DFT (r2SCAN) predicts that a (011)-oriented surface of rhodium arsenide (RhAs) (Pnma, #62) has an E_surf of 0.78 J m-2. DFT (r2SCAN) gives a (310)-oriented Ga15CdAs15Po surface (Cm, #8) an E_surf of 0.54 J m-2. r²SCAN+rVV10 predicts that a (011)-oriented surface of cesium magnesium cadmium telluride (Cs2MgCd2Te4) (Ibam, #72) has an E_surf of 0.35 J m-2. r²SCAN+rVV10 predicts that a (110)-oriented surface of sodium rhodium hydride (Na4RhH5) (I4/m, #87) (remark: perhaps lowered by a distortion) has an E_surf of 0.33 J m-2. DFT (r2SCAN) predicts that the (21-30) surface of Zn2ScAlO5 (P63/mmc) has an E_surf of 1.30 J m-2. DFT (r2SCAN) predicts that a (110)-oriented Heusler AlTiPd2 surface (Fm-3m, #225) has an E_surf of 1.58 J m-2. DFT (r2SCAN) predicts that a (101)-oriented intermetallic TiTaFe4Al2 surface (P4/mmm, #123) has an E_surf of 2.56 J m-2. DFT (r2SCAN) predicts that the (10-13) surface of LiCrTe2 (P-3m1) has an E_surf of 0.40 J m-2. r²SCAN+D4 gives the (10-11) surface of GeSi4H2 (P3m1) (remark: may be polar) an E_surf of 1.25 J m-2. r²SCAN+rVV10 gives the (211) surface of MgInAlS4 (Pnma) an E_surf of 0.75 J m-2. r²SCAN+rVV10 gives a (30-31)-oriented intermetallic Cu3Ga surface (P6_3/mmc, #194) an E_surf of 1.67 J m-2. DFT (r2SCAN) predicts that a (0001)-oriented Ti4GaC3Bi surface (R3m, #160) has an E_surf of 0.24 J m-2. DFT (r2SCAN) predicts that the (21-30) surface of Ta4CN3 (P-6m2) has an E_surf of 3.16 J m-2. r²SCAN+rVV10 gives the (312) surface of In4GaAs5 (I-4) an E_surf of 0.72 J m-2. DFT (r2SCAN) predicts that a (110)-oriented Ga2Ca3Te2O12 surface (I-42d, #122) has an E_surf of 1.41 J m-2. DFT (r2SCAN) predicts that a (301)-oriented TaHf2Mg2LiN6 surface (Fddd, #70) has an E_surf of 1.28 J m-2. DFT (r2SCAN) predicts that the (110) surface of AgCu3O4 (Cmmm) has an E_surf of 0.66 J m-2. DFT (r2SCAN) predicts that a (10-12)-oriented surface of calcium chromium nitride (Ca3CrN3) (P6_3/m, #176) (no spin) has an E_surf of 1.00 J m-2. r²SCAN+rVV10 predicts that a (01-14)-oriented Zn2GeTe4 surface (P-3m1, #164) has an E_surf of 0.16 J m-2. DFT (r2SCAN) predicts that a (100)-oriented intermetallic HfGa2Al surface (I4/mmm, #139) has an E_surf of 1.51 J m-2. DFT (r2SCAN) predicts that a (100)-oriented surface of barium strontium lutetium hydride (BaSrLuH7) (C2/c, #15) has an E_surf of 0.37 J m-2. DFT (r2SCAN) predicts that a (100)-oriented surface of bismuth iridium sulfide (BiIrS) (P2_13, #198) has an E_surf of 0.99 J m-2. DFT (r2SCAN) predicts that a (11-1)-oriented surface of calcium bismuth oxide (CaBi4O9) (P2/c, #13) has an E_surf of 0.59 J m-2. DFT (r2SCAN) gives a (01-11)-oriented intermetallic Zr4W3Re5 surface (R-3m, #166) an E_surf of 3.11 J m-2.